Simulation summary

At the DFT (PBEsol) level, Hg3Ti6N4 (R-3m) shows a K0 of 168 GPa.